Simulation summary

Crystal & Space group & Case & observed & Method & Remark & Result \\
\hline
Ga$_{3}$Al$_{2}$P$_{5}$ & I$\bar{4}$m2 & - & - & PET-OMAD-S (machine-learned potential) & - & volume 20.3 Å³ per atom \\
NbTiN$_{2}$ & P$\bar{6}$m2 & - & - & MS2 & - & volume 10.3 Å³ per atom \\
PbGeAs$_{2}$ & R3m & - & - & rev-vdW-DF2 & - & lattice constant a 4.002 Å; lattice constant c 26.62 Å; density 5.798 g/cm³; mean distance to the nearest neighbour 2.542 Å \\
Mg$_{2}$ZnO$_{3}$ & C2/m & C2/m ordered phase, 44% dissimilar pairs & - & revTPSS & doubtful: it includes the strain energy of another functional's geometry & formation energy -2.31 eV per atom \\
CoGeO3 & C2/c & no spin & - & r2SCAN & doubtful: two programs disagree under PBEsol & energy relative to the ferromagnetic start 1288 meV per Co atom \\
fcc elemental iron & - & - & Fe (fcc, Fm-3m): saturation moment per atom = 2.5 μB (film, metastable fcc, epitaxial, high-spin, lattice constant 3.65 A) & r2SCAN & doubtful & net magnetic moment 2.67 μB per atom \\
CoAl$_{3}$ & P4/mmm & +2.4% strain applied along the [100] axis & - & WC & - & density of states within about 0.2 eV of the Fermi level 0.491 states/eV per atom; mean Fermi velocity 5.431 10⁵ m/s \\
Au$_{3}$CuSn$_{4}$ & C2/m & (001) in-plane biaxial strain of -3% & - & LDA & - & volume 20.4 Å³ per atom \\